Calculated properties

Crystal	Space group	System	Theory	Remark	Result
wurtzite BeO	-	interstitial sulfur, in the lowest-energy configuration along its migration path	HSE06 hybrid DFT	not checked against measurements	relaxation volume ΔV_rel of the -2 charge state, Fermi energy at the valence band edge 31.5 Å3; relaxation volume (charge state -2, electron reservoir at the CBM) 15.5 Å3
bare monoclinic HfO2(-111)	-	surface Hf atom (bonded to 6 O, and to S of the adsorbate; 1.1 Å below the adsorbate-free surface's top heavy atom) beside intact adsorbed BuSH, coverage 0.76 per nm²	PBEsol ΔSCF on r2SCAN+rVV10 geometries	its lab check passed, but had no case like this; less sure for a transition metal in a compound	Hf 4f7/2 BE shift from the substrate signal 0.13 eV
wurtzite GaN	P6_3mc	beryllium substituting for gallium paired with zinc substituting for gallium, spin state with total moment 1 μB for defect charge +1 and 0 μB for defect charge 0	DD-r2SCAN	one charge is never the lowest (negative U)	generalized coordinate change ΔQ, charge states +1/0 2.01 amu^½ Å; largest single-atom relaxation between charge states +1 and 0 0.18 Å
C-doped AlN (P63mc, 1.39% of Al sites substituted, 6.7×10²⁰ cm⁻³)	-	periodic array of neutral dopants, undoped r2SCAN lattice, site symmetry m, no SOC	r2SCAN meta-GGA	not checked against measurements; another form is close in energy, and other methods may prefer it	shift of the lowest majority-spin VBM-derived level upon doping -0.274 eV; spectral weight of the lowest majority-spin VBM-derived level 9 %; doping-induced energy shift of the second-lowest VBM sublevel, majority spin 0.037 eV; spectral weight of the second-lowest VBM-derived level (majority spin) 83 %
α-cristobalite SiO2(101) with 4.9 single silanols per nm²	-	band of the Hf-O stretch of OH bonded to Hf (mixed with the motion of the slab's own bonds; Hf-O stretch of O bonded to Hf and Si; 2 modes per cell) at the reacting site after the step O-Hf(C5H5)2Cl* + H2O → O-Hf(C5H5)2(OH)* + HCl (earlier: HfCp2Cl2 binds at O-H and loses Cl as HCl), 1.6 nm² cell	r2SCAN+rVV10	such values missed their lab check in r2SCAN+rVV10; the product may have lower forms; less sure, as it couples to atoms that were held	ω_harm (lowest mode of the band) 553 cm^-1; ν̃_harm of the band's highest-wavenumber component 561 cm^-1
a regular Si-Si bond with added F near the interface of SiO2 on Si0.75Ge0.25(001) strained to Si	-	1.5 Å into the Si0.75Ge0.25 from interface 1	HISS	one site in one model; the passivant doesn't stay bonded at the defect; the defect moves or rebonds away from this site; not checked against measurements	F BE w.r.t. isolated atom (Fermi level at Si0.75Ge0.25 VB maximum, positive = bound) 4.65 eV
N dangling bond (backed by three Ga) near the interface of HfO2 on GaN(0001)	-	1.2 Å into the GaN from interface 2, the N face, (000-1), of GaN against HfO2, total charge 0, reaction: N• + H2 → N-H + H	r2SCAN+rVV10	one path at one site in one model; the released atom ends up bonded, not free; not checked against measurements	E_TS − E_IS 0.24 eV
ZrHfO4	Pc	oxygen divacancy, on the O site with 2 Hf + 1 Zr neighbours at a mean 2.11 Å and the O site with 2 Hf + 2 Zr neighbours at a mean 2.19 Å, net spin 1 μB at charge -1 and 0 μB at charge -2, metastable configuration at charge -1	HISS	one charge is never the lowest (negative U); such barriers missed their lab check, and real ones can be far lower	classical electron trapping barrier from configuration-coordinate potential energy curves, defect charge -1 before capture 0.00 eV; Marcus barrier for electron capture in charge state -1 0.00 eV
gaseous GeH2(OMe)2	-	name: dimethoxygermane	binary-encounter-Bethe (BEB) theory on Hartree-Fock orbitals with an ωB97M-V threshold	this method missed its lab check	maximum total electron-impact ionization cross section 12.4 Å²
alpha-Al2O3	R-3c	chromium substituting for aluminum, charge +1, spin 1, about C1 symmetry, nucleus: Cr with 6 O at 1.84 to 1.96 Å, part of the defect and with the most spin	DD-PBE0 on HSE06 geometries	not checked against measurements	⁵³Cr quadrupolar coupling constant C_Q -38.9 MHz
H3PO4 attack on an In(OH)2(H2O)-OIn(OH)2(H2O) cluster representing In2O3 with In–O bond rupture in aqueous medium	-	3 additional explicit waters, etchant concentration 1 mol/L, via initial coordination of the entering group to the metal	LC-ωPBE-D3(BJ)/SMD//B3LYP-D4	this method missed its lab check; the metal has fewer neighbors than in many solids, so may react far more easily than its film; the metal may hold too few waters; ωB97M-V's barriers on metals are below measured ones; forms with a further bridge, which can be much lower, were left out	Gibbs free energy of activation ΔG‡ at 25 °C for the greatest climb from the reactants or any previously reached minimum 49.5 kJ/mol; lg(k/s⁻¹) per bond from Eyring theory at 25 °C and c(etchant) = 1 mol/L 4.1
polar orthorhombic (Pca21) ZrO2 with Al on 12.5% of the cation sites and compensating vacancies on 3.12% of the O sites, with the dopants clustered on neighbouring sites	-	stress-free, Zr28Al4O62 cell, single domain, axis 1 the long one and 3 along the polarization as counted from fluorite	r2SCAN+rVV10	not checked against measurements	C44 72 GPa; C55 40 GPa; C66 94 GPa
a single F adatom on Pt(100)	-	-	DFT (PBEsol)	not checked against measurements	E_b of the adatom relative to the free atom (negative = bound) -3.612 eV
bare Cu(111)	-	C atom (in a molecule with no bond to the surface; bonded to 2 H and 2 C) of intact adsorbed Si(nPr)Cl3, coverage 1.14 per nm²	RPBE ΔSCF on r2SCAN+rVV10 geometries	its lab check passed, but had no case like this; at best metastable, as a reacted form is lower	C 1s binding energy (referenced to the Fermi level, calibrated to one measured line) 285.06 eV
hexagonal Ti5Si3	P6_3/mcm	bismuth substituting for titanium, most stable of the symmetry-inequivalent sites	RPBE on r2SCAN geometries	not checked against measurements	Bi impurity formation energy, referenced to bulk Bi and bulk Ti 3.38 eV
near-interface Ge dangling bond with three Ge back-bonds at GeO2/Ge(001)	-	0.9 Å into the Ge from interface 1, total charge 0, reaction: Ge-H + NH3 → Ge-NH2 + H2	RPBE	one path at one site in one model; an end point may not be fully relaxed; not checked against measurements	IS energy vs. isolated neutral passivated site + NH3(g) 1.24 eV; E_final − [E(isolated neutral passivated site) + E(NH3, gas)] 1.38 eV